Computed values

Calculations on Si_B at the ISF on the (111) plane in BN (boron nitride) (space group F-43m) (net charge +1 e) with r2SCAN (remark: not checked against measurements) yield a dopant segregation energy at the site closest to the fault plane, taken from the side of the polar fault with the lower dopant energy, negative values meaning segregation is favored of -0.163 eV.

With RPBE//rev-vdW-DF2, we obtain for SiH3CH3* dissociation to SiH2CH3* + H* over the Ru/Si-terminated CsCl-type RuSi(110) slab (remark: not checked against measurements) a ΔE_r (each adsorbed species calculated separately) of 0.04 eV.

With RPBE on rescaled r2SCAN geometries, we obtain for the V_W–F complex in WN (tungsten mononitride) (space group Pm-3m) (F neighboring 3 W, matrix N moved off the regular sites, counting the energy to form the vacancy, HF as F source and H2 as by-product, removed W sent to its elemental reservoir) (remark: not checked against measurements) a heat of solution without zero-point correction of 2.71 eV and an impurity solution energy after r2SCAN zero-point correction of 2.67 eV.

With harmonic transition-state theory on r2SCAN+rVV10//rev-vdW-DF2, we obtain for bond cleavage in COH* yielding CO* and H* on the Mo/N-terminated (001) facet of β-phase Mo2N (remark: the same calculation in rev-vdW-DF2 missed its lab check on barriers) a log10(k_f/s⁻¹) at 200 °C of 4.0, a log10(k_f/s⁻¹) at 300 °C of 5.6, a log10(k_f/s⁻¹) at 400 °C of 6.8 and a log10 of the reverse rate constant in s⁻¹ at 300 °C, per site at unit coverages of -2.4.

With a collision-limit estimate on CCSD(T)//PBE0-D3(BJ), we obtain for the gas-phase reaction [Zn(OMe)2]2 → 2 Zn(OMe)2 (remark: not checked against measurements) a log10 of an upper bound on the high-pressure rate constant in s⁻¹ at 200 °C of -2.4, a log10 of an upper bound on the high-pressure rate constant in s⁻¹ at 300 °C of 1.2 and a log10 of an upper bound on the high-pressure rate constant in s⁻¹ at 400 °C of 3.8.

Calculations on AlMe3 adsorbed on 4H-SiC(0001), with one OH on each top Si atom (molecular adsorption, coverage 1.02 nm⁻²) with r2SCAN+rVV10 (remark: an idealized termination) yield a surface preparation energy (distortion to the adsorption geometry) of 0.29 eV, a ΔE_def of the adsorbate of 0.48 eV, an interaction energy (E_int) of the distorted fragments, adsorbate and surface of -1.61 eV and a non-local van der Waals contribution to the adsorption energy of -0.36 eV.

Calculations on the Cs–Os pair (neutral atoms, isolated) (lowest-energy state found, classical scattering from the repulsive branch, Os incident on Cs at rest, as a function of laboratory energy) with scalar-relativistic r2SCAN (remark: not checked against measurements) yield a nuclear stopping cross-section S_n(E) at E = 243 eV of 675 eV Å², a nuclear stopping cross-section S_n(E) at E = 729 eV of 1350 eV Å², a nuclear stopping cross-section S_n(E) at E = 2431 eV of 2610 eV Å² and a nuclear stopping cross-section S_n(E) at E = 7294 eV of 4400 eV Å².

With PBEsol on r2SCAN+rVV10 geometries, we obtain for a slab model of the monoclinic HfO2 (-111) surface (P21/c, free-standing, 6 cation layers) (bare, doped with 1 La for Hf and 1 F for O per 44 Å² cell, dopants in the middle layers) (remark: not checked against measurements) a solution energy (taking up hexagonal La2O3 and HF and giving off monoclinic HfO2 and H2O) of 0.289 eV per La and a magnitude of the doping-induced change in the vacuum-level step of 0.38 eV.

Calculations on an O atom (bonded to 4 In; 3.57 Å from the defect) at interstitial H (charge -1; as H on metal; nearest metals In at 1.9 Å, In at 2.3 Å, Zn at 2.6 Å, Zn at 2.9 Å and In at 3.2 Å) in amorphous ternary oxide containing indium and zinc in a mole ratio of 5 to 1 with LAK on r2SCAN geometries (remark: such values missed their lab check; a learned potential made the glass; usually not the lowest form at this charge) yield a NQCC C_Q for ¹⁷O of -2.19 MHz.

With PBEsol ΔSCF on r2SCAN+rVV10 geometries, we obtain for a C atom (in C2H7HfO3Zn; bonded to 2 H, C and Zn) of the adsorbed product of the step Hf-O-H* + ZnEt2 → Hf-O-ZnEt* + C2H6 (earlier: HfCl4 binds at O-H and loses Cl as HCl, then H2O replaces the grafted group's Cl with OH, releasing HCl (three times)) on α-cristobalite SiO2(101) with 4.9 single silanols per nm² (coverage 0.61 per nm²) (remark: not checked against measurements; the product may have lower forms) a core-level C 1s binding-energy shift (relative to C bonded to 2 H, C and Zn in gaseous ZnEt2) of 0.05 eV.

Calculations on the recoil ejection of Ge from the surface of bare Ge(100), with buckled dimers (p(2×2)) (kick along the outward normal to the Ge atom, which has 4 Ge-Ge bonds to the surface and lies 1.62 Å below the highest atom, 1.28 nm² cell at 0 K, one trajectory after a recoil of 9.06 eV) with r2SCAN molecular dynamics yield a F_restoring on Ge at t = 102.8 fs of 1.45 eV/Å, a F_restoring on Ge at t = 125.41 fs of 1.26 eV/Å, a F_restoring on Ge at t = 152.13 fs of 0.92 eV/Å, a F_restoring on Ge at t = 189.4 fs of 0.56 eV/Å and a F_restoring on Ge at t = 237.26 fs of 0.29 eV/Å.

Calculations on an O atom (bonded to 2 In and 2 Zn; to 2 In and 1 Zn without the defect; 1.76 Å from the defect) at interstitial H (charge -1; as a hydroxyl; nearest metals Zn at 2.4 Å, In at 2.4 Å, In at 2.8 Å, Zn at 3.0 Å and In at 3.0 Å) in amorphous ternary oxide containing indium and zinc in a mole ratio of 1 to 2 with HSE06 on r2SCAN geometries (remark: such values missed their lab check; a learned potential made the glass; it may ionize in a larger cell; metals trap two of the electrons, and in HSE06 such forms are almost never as stable as charge +1; the sign means little, as η is near 1) yield a NQCC C_Q for ¹⁷O of 3.85 MHz.

With RPBE on r2SCAN geometries, we obtain for substitutional Zr on the Al sublattice at an anti-phase boundary on (110) in RhAl (rhodium aluminide) (space group Pm-3m) (1/2[1-11] shift, after a sideways translation away from the ideal geometry) (remark: not checked against measurements) a ΔE_seg (site adjacent to the fault plane, nearest position, negative = segregation favored) of -0.558 eV.

With r2SCAN+rVV10, we obtain for a Si atom (in H7NSi3; bonded to 3 H and N) of reacted trisilylamine (split into H7NSi3 (on Ni and Si), H (on Si) and H (on Ni)) on clean (010) face of orthorhombic NiSi (Pnma, shortest axis b) (surface coverage 0.89 nm⁻²) (remark: the thin slab distorts; the surface is metastable, as it has a lower form; other products may be lower) a silicon–hydrogen bond length of 1.48 angstrom, a silicon–nitrogen bond length of 1.81 angstrom and a vertical distance above the highest heavy atom of the adsorbate-free surface of 2.9 angstrom.

Calculations on gaseous SnCl2(OiPr)⁻ (singlet, anion of: dichloro(isopropoxo)tin) with ωB97X-D3(BJ) yield a Hirshfeld charge on Sn of 0.22 e, a per-atom Cl Hirshfeld charge of -0.39 e and a Hirshfeld partial charge of the isopropoxo ligand of -0.44 e.

With LAK on r2SCAN geometries, we obtain for an O atom (bonded to 3 In and 1 Zn; 3.74 Å from the defect) at interstitial H (charge -1; as a hydroxyl; nearest metals Zn at 2.5 Å, In at 2.6 Å, In at 2.6 Å, In at 3.0 Å and In at 3.3 Å) in amorphous In-Ga-Zn oxide (In:Ga:Zn = 10:1:1) (remark: such values missed their lab check; a learned potential made the glass; it may ionize in a larger cell; metals trap two of the electrons, and in HSE06 such forms are almost never as stable as charge +1) a NQCC C_Q for ¹⁷O of -2.69 MHz.